Simulation summary

When an Au interstitial in Al2Fe3Si3 in P-1 is calculated with the study of a defect (r²SCAN, against HSE06's band edges), the E_f(defect) at EF = (EV + EC)/2 for the most favorable chemical potentials is 4.42 eV and the interstitial formation energy at mid-gap (elemental reference) is 3.50 eV.
We ran r²SCAN+rVV10 on Ba4HfO6 in R-3c and found that its particle elongation (Gibbs–Wulff construction) is 1.317, its equilibrium crystal shape (ECS) flatness is 1, its fraction of the Wulff shape covered by the predominant {hkl} family is 42 %, its ⟨γ⟩_Wulff is 0.91 J m⁻², its energy of formation for a particle 5 nanometres in size is -3.062 eV per atom and its equilibrium crystal shape (ECS) sphericity Ψ is 0.94.
When Pt2RbS3 in R-3m is calculated with DFT-HSE06, the theoretical band-gap energy is 2.17 eV.
We ran DFT-r2SCAN on In31S32Ta in Cm and found that its crystal density is 5.11 g/cc, its E_hull (compound itself excluded from the hull) is 61 meV per atom and its cohesive energy of the solid is 3.43 eV per atom.